Calculated properties

[r2SCAN+rVV10] MgMo2Se7 (space group P1): cell volume per atom = 23 Å^3/atom
[r²SCAN] LiMgGaAlPbBi (space group Pm): cell volume per atom = 25 Å^3/atom